DFT results

When an isolated slab with 8 metal-atom layers built from bulk P42/nmc Hf₀.₅Zr₀.₅O₂ in the (100) orientation (hkl for a 3.6 × 3.6 × 5.2 Å cell, Hf/Zr planes alternating, 3 × (O → 2 F) per face per 37 Å²) is calculated with r2SCAN+rVV10 (remark: not checked against measurements; it may have no barrier to the lower form; only metastable), the effective coordination number in cation layer 7 (counted from the face with the higher vacuum level) is 7.2 and the effective coordination number in cation layer 8 (counted from the face with the higher vacuum level) is 5.8.